| crystal | system | functional | remark | vertical trap level ET − EV(a-Si3N4) for charge -1 → 0 [eV] | Franck-Condon relaxation energy in charge state 0 after the vertical transition from -1 [eV] | mass-weighted distortion ΔQ (0/-1) [amu^½ Å] |
|---|---|---|---|---|---|---|
| regular N atom (as a self-trapping site) near the interface of SiO2 on Si3N4 | d = 3.1 Å from interface 1 into a-Si3N4, local coordination 3 × Si | HSE06 | one site in one model; this method missed its lab check | 1.82 | 1.54 | 3.5 |